LDA run on Cd3Se2Te (Imm2) finished: V/N = 28.9 Å³/atom